First-principles data

gas-phase dissociation HfF4(NMe3) → HfF3(NMe3) + F by PBE0-D3(BJ)//ωB97X-D3(BJ) (remark: not checked against measurements) -> BDE(0 K) 6.86 eV
α-quartz SiO2 [P3221], vacancy of O, charge +2, atom: O with 3 Si at 1.77 to 1.81 Å, 1.8 Å from the defect by r²SCAN -> O Bader charge q (ground state) -1.65 e, Bader charge difference Δq of O (defective minus pristine crystal) -0.03 e